Formula & Symmetry & Case & Functional & Result \\
\hline
Ta$_{2}$AlC & P6$_{3}$/mmc & Cl at a vacancy trap on the Ta sublattice, Cl next to 3 Al and 1 Ta & DFT (r2SCAN) & smallest ħω of the three localized Cl modes in a rigid host lattice 23 meV; ħω_2 of Cl in the frozen host (ω$_{1}$ ≤ ω$_{2}$ ≤ ω$_{3}$) 31 meV; highest vibrational mode energy ħω of Cl (host atoms fixed) 31 meV \\
Au (gold) & Fm-3m & interstitial Cl (Cl$_{i}$) diffusion, at the highest saddle for diffusion in three dimensions, Cl next to 7 Au & DFT (r2SCAN) & ħω of Cl (softer of two modes perpendicular to the path, fixed host) 31 meV; higher Cl vibrational frequency ħω normal to the jump path in a rigid host lattice 31 meV \\